DFT results

We ran DD-r2SCANH on TeAsBr in P3m1 and found that its computed direct band gap is 1.514 eV.

When MnAu5 in Pmmn (-2.4% biaxial strain in the (100) plane) is calculated with GGA-PBEsol, the a is 4.046 Å, the b is 8.556 Å, the lattice parameter c is 5.703 Å, the density is 17.49 g/cc, the average nearest-neighbor distance is 2.802 Å and the minimum first-shell distance around Mn is 2.829 Å.

We ran HSE06 hybrid DFT on Al<sub>6</sub>ScBN<sub>8</sub> in P3m1 and found that its computed band gap is 3.92 eV.

When Ga<sub>2</sub>In<sub>4</sub>PdLa in P4/mmm is calculated with SevenNet-0 (machine-learned potential), the C44 is 9.38 GPa, the Hill-averaged Poisson ratio is 0.421, the polycrystalline longitudinal elastic wave velocity v<sub>l</sub> is 3.184 km/s, the S-wave velocity of the polycrystalline material is 1.178 km/s and the elastic Debye temperature θ<sub>D</sub> is 138.8 K.

We ran SevenNet-l3i5 (machine-learned potential) on MnCu5Sb in P4/mmm and found that its G<sub>Hill</sub> is 26.55 GPa, its Young's modulus (Voigt–Reuss–Hill average) is 72.08 GPa, its C11 is 93.23 GPa, its C12 is 77.68 GPa, its C13 is 69.06 GPa and its C33 is 151.8 GPa.

We ran DD-RSH-CAM on CsSbTe<sub>2</sub> in R3m and found that its computed direct band gap is 1.632 eV.

When Sb2Se2Te in R-3m is calculated with B3LYP+SOC, the computed band gap is 0.98 eV.

When Tl2PbBr4 in C2/m is calculated with DD-r2SCANH, the computed band gap is 3.66 eV.

We ran SOGGA on Mo<sub>2</sub>NbTa in Pmmm (-2% (010) biaxial strain) and found that its average DOS within approximately ±0.2 eV of the Fermi level is 0.632 states/eV per atom, its average v<sub>F</sub> is 7.174 10⁵ m/s, its strain energy per atom is 14.95 meV atom⁻¹ and its average in-plane normal stress (+ tensile, − compressive) is -7.491 GPa.

When ZnAg<sub>2</sub>La<sub>4</sub>Mg in R-3m (uniaxial strain ∥ [0001]: +1%, transverse dimensions constant) is calculated with v2-sregTM, the average DOS within approximately ±0.2 eV of the Fermi level is 1.189 states/eV per atom.

When GeBiS in C2/m is calculated with r2SCAN+rVV10, the atomic volume is 26.9 Å3/atom.

When calcium squarate (CaC<sub>4</sub>O<sub>4</sub>) in I4<sub>1</sub>/amd (uniaxial strain ∥ [100]: +1.6%, transverse dimensions constant) is calculated with r2SCAN meta-GGA, the computed direct band gap is 4.299 eV.